fluorite-type SnO2 [Fm-3m] / MS-PBEl / ΔE relative to Cc -113.1 meV per atom